- SiBrCH3 on the silicon-terminated (021) surface of C49-phase TiSi2 (lattice parameters a < c < b): rev-vdW-DF2 (remark: some starts fell apart, so it may be short-lived) shortest bond from adsorbate Si to surface Si 2.40 Å, C-H bond length within the adsorbate 1.10 Å, C-Si bond length within the adsorbate 1.88 Å, Si-Br bond length within the adsorbate 2.30 Å
- SiF3 adsorbed on Si-terminated PtSi(011) (axes b < a < c): rev-vdW-DF2 shortest bond from adsorbate Si to surface Si 2.33 Å, F-Si bond length within the adsorbate 1.59 Å
- SiH3SiHSiH3 adsorbed on Si-terminated ZrSi2(021) (axes c < a < b): rev-vdW-DF2 shortest bond from adsorbate Si to surface Si 2.33 Å, shortest bond from adsorbate Si to surface Zr 2.94 Å, shortest bond from adsorbate H to surface Zr 2.08 Å, longest Si-H bond length within the adsorbate 1.57 Å, longest Si-Si bond length within the adsorbate 2.37 Å
- SiHI2(ads) on Si-terminated t-MoSi2(112) with preadsorbed Si (16.9 nm⁻²), A = 1.24 nm²: rev-vdW-DF2 (remark: the surface itself rearranges; the layer rearranges into a lower form than its reference; the layer has a lower arrangement that the search missed) shortest bond from adsorbate Si to surface Si 2.36 Å, longest I-Si bond length within the adsorbate 2.50 Å, Si-H bond length within the adsorbate 1.50 Å
- SiH3SiH2SiH2 on Si-terminated NbSi2(10-12): rev-vdW-DF2 (remark: some starts fell apart, so it may be short-lived) shortest bond from adsorbate Si to surface Si 2.33 Å, shortest bond from adsorbate Si to surface Nb 2.73 Å, shortest bond from adsorbate H to surface Nb 1.92 Å, longest Si-H bond length within the adsorbate 1.72 Å, longest Si-Si bond length within the adsorbate 2.37 Å
- cyclo[C(CH2CH3)(Si)CHCHCHCH]* on Ni/Si-terminated NiSi(111): rev-vdW-DF2 shortest bond from adsorbate Si to surface Si 2.38 Å, shortest bond from adsorbate Si to surface Ni 2.48 Å, shortest bond from adsorbate C to surface Si 1.93 Å, longest C-C bond length within the adsorbate 1.57 Å, C-Si bond length within the adsorbate 2.03 Å
- SiH2Cl adsorbed on Si-terminated TaSi2(10-12): rev-vdW-DF2 shortest bond from adsorbate Si to surface Si 2.44 Å, shortest bond from adsorbate Si to surface Ta 2.61 Å, shortest bond from adsorbate H to surface Ta 1.86 Å, Si-H bond length within the adsorbate 1.76 Å, Si-Cl bond length within the adsorbate 2.08 Å
- SiBrCl on Si-terminated Mo3Si(110): rev-vdW-DF2 shortest bond from adsorbate Si to surface Si 2.37 Å, shortest bond from adsorbate Si to surface Mo 2.46 Å, shortest bond from adsorbate Br to surface Mo 2.81 Å, Cl-Si bond length within the adsorbate 2.08 Å, Si-Br bond length within the adsorbate 2.39 Å
- SiH2I on Si-terminated tetragonal WSi2(112): rev-vdW-DF2 (remark: some starts fell apart, so it may be short-lived) shortest bond from adsorbate Si to surface Si 2.35 Å, Si-H bond length within the adsorbate 1.50 Å, Si-I bond length within the adsorbate 2.49 Å
- atomic Si adsorbed on Si-terminated CoSi2(111): rev-vdW-DF2 shortest bond from adsorbate Si to surface Si 2.55 Å, shortest bond from adsorbate Si to surface Co 2.76 Å
- SiFI3 adsorbed on the Co/Si-terminated CoSi(100) surface: rev-vdW-DF2 shortest bond from adsorbate Si to surface Si 2.50 Å, shortest bond from adsorbate I to surface Co 2.53 Å, F-Si bond length within the adsorbate 1.62 Å, longest Si-I bond length within the adsorbate 2.94 Å
- adsorbed SiBrCH3 on the silicon-terminated (210) surface of HfSi (indexed with b < c < a): rev-vdW-DF2 (remark: some starts fell apart, so it may be short-lived) shortest bond from adsorbate Si to surface Si 2.44 Å, shortest bond from adsorbate Si to surface Hf 2.60 Å, shortest bond from adsorbate Br to surface Hf 2.71 Å, C-H bond length within the adsorbate 1.10 Å, C-Si bond length within the adsorbate 1.90 Å, Si-Br bond length within the adsorbate 2.54 Å